| Compound | Space group | Method | Heat of formation [eV per atom] |
|---|---|---|---|
| K3Pb2NpSe6 | No. 12 | r2SCAN+rVV10 | -1.23 |
| CaRh6Sn6 | No. 71 | r2SCAN | -0.55 |
| CaNiAs2 | No. 63 | r2SCAN | -0.76 |
| Pt6ZnIn | P4/mmm | r2SCAN | -0.39 |
| C24H24N2O2 | P-1 | r2SCAN+rVV10 | -0.13 |
| Rb2MnSnSe4 | Fddd | r2SCAN+rVV10 | -1.02 |
| Ca2RhAl3 | R-3m | r2SCAN | -0.55 |
| NaHg2I5 | No. 1 | r2SCAN+rVV10 | -0.57 |
| Ti2Ni2Pd | No. 127 | r2SCAN | -0.50 |
| MgV2Ir3 | No. 123 | r2SCAN | -0.55 |
| Ag3BrCl4 | No. 9 | r2SCAN+rVV10 | -0.55 |
| Rb3Ag2RhCl9 | P-3m1 | r2SCAN+rVV10 | -1.42 |
| CsMoSbO6 | No. 46 | r2SCAN | -1.99 |
| Na5At4Cl | No. 139 | r2SCAN+rVV10 | -1.40 |
| YPt3As | No. 107 | r2SCAN | -0.92 |
| Hf2Rh5Sb | No. 55 | r2SCAN | -0.92 |